When Co3Ni2Pd (C2/m) is calculated with DFT-r2SCAN, the cell volume per atom is 11.5 Å3/atom. We ran DFT-r2SCAN on monoclinic HfTa5C5 (C2/m, No. 12) and found that its shear modulus is 184 GPa, its elastic modulus is 455 GPa, its ν is 0.24, its crystallographic density Dx is 14.2 g/cc, its bulk modulus B is 290 GPa and its universal anisotropy factor AU is 0.21. When LaOF (Pnma) is calculated with DFT-r2SCAN, the bulk modulus K is 124 GPa. We ran DFT-HSE06 on C-type Pm2O3 (remark: 4f levels left out) and found that its calculated minimum vertical gap between the valence and conduction bands is 5.23 eV. When monoclinic Pd5Te6 (C2/m, No. 12) is calculated with DFT-r2SCAN, the single-crystal elastic constant C46 is 15.6 GPa. When Ba2SbO2SBr (P21/m) is calculated with r2SCAN+rVV10, the electron effective mass is 1.10 m_0. We ran DFT-r2SCAN on tetragonal Y2FeGa (P4/mmm, No. 123) and found that its bare Drude plasma energy is 3.43 eV, its smallest principal Drude plasma energy ħω_p is 1.79 eV, its lowest plasmon energy is 13.46 eV, its percentage of solar radiation absorbed by an opaque slab is 47 %, its T_vis of a 10 nm film is 23 % and its hyperbolic bandwidth is 0.00 eV. When C14H14Mn2N2O16P2 (P-1) is calculated with r2SCAN+rVV10, the average spin moment ms per Mn site including the moments it induces is 5 μ_B.